CdB₂GeO₆ (No. 148), In substitutional on B (In_B), substitution level 1/8 by r²SCAN -> lattice constant a 4.789 Å, lattice constant c 15.29 Å, mean distance from the doped site to its 3 nearest neighbours 1.999 Å, change in volume per atom 4.440 %
In3Al2N2P3 (R3m), (11-20) surface, 5.7 Å film by optB88-vdW -> theoretical band gap 0.70 eV
LaSc2Al2 (P4/mbm), (100) surface, 4.3 Å film by PBEsol -> work function 3.85 eV
Pb₂PdCl₆ (No. 14), (0 0 1) surface, 8.1 Å slab by HSE06 -> mean distance to the nearest neighbour 2.465 Å, distance between the film's outermost nuclei 6.970 Å, shortest distance between two atoms 2.302 Å
trizirconium tetranitride (No. 166), C substitutional on N (C_N) (3-fold site), substitution level 1/28 by TASK -> theoretical widest gap near the Fermi level 1.707 eV, theoretical gap between filled and empty levels 0.000 eV [lab value: undoped Zr3N4 (cubic (c-Zr3N4), I-43d): band gap = 1.6 eV]
Mg3Zn2Cd4Se9 (Cm) by r²SCAN -> hole mass (harmonic mean over directions) 0.339 m_e, energy of mixing from MgCd2Se3 and MgZn2Se3 in the P3m1 structure -0.235 meV/atom
MoCS (No. 36), (0 1 0) surface, 5.0 Å slab by LDA (remark: doubtful: it includes the strain energy of another functional's geometry) -> surface energy 0.13 J/m²
Ge7Si5 (Pm), neutral Ge-on-Si antisite (site 1 of 5), 24-atom cell, Ge-rich by r²SCAN -> defect formation energy 0.01 eV
Ta₇Fe₆ (No. 166), (101̄1) surface, 4.2 Å slab by r²SCAN -> density of states within about 0.2 eV of the Fermi level 0.988 states/eV per atom, spin polarisation near the Fermi level -14.52 %, largest spin moment on one atom 2.905 μB
MgCd2Hg2Te5 (Cm), neutral Hg vacancy (site 1 of 2), 30-atom cell, from the pure elements by PBEsol (remark: doubtful) -> defect formation energy 1.84 eV
La₂InGa (No. 123), (1 1 0) surface, 5.4 Å slab by MS-PBEl (remark: doubtful: it includes the strain energy of another functional's geometry) -> surface energy 0.78 J/m²
NbVMo₂Se₆Te₂ (No. 44) by optB88-vdW -> net moment 0.13 μB per atom
zirconium monosulfide (No. 109), Mo substitutional on Zr (Mo_Zr), substitution level 1/18 by MVS -> theoretical gap between filled and empty levels 0.000 eV
Mg2HgZnSe3S (Cm) by PET-OMat-S (machine-learned potential) -> transverse speed of sound in a polycrystal 1.985 km/s, elastic Debye temperature 223.8 K
In₃AlAs₂Sb₂ (No. 6), Cd substitutional on In (Cd_In) (site 3 of 3), substitution level 1/12 by r²SCAN -> lattice constant a 7.654 Å, lattice constant b 4.383 Å, lattice constant c 7.648 Å, mean distance from the doped site to its 4 nearest neighbours 2.706 Å, change in volume per atom -0.416 %
anti-NiAs-type niobium(III) nitride, Pd substitutional on Nb (Pd_Nb), substitution level 1/18 by r2SCAN+D3(BJ)-ATM -> density of states within about 0.4 eV of the Fermi level 0.211 states/eV per atom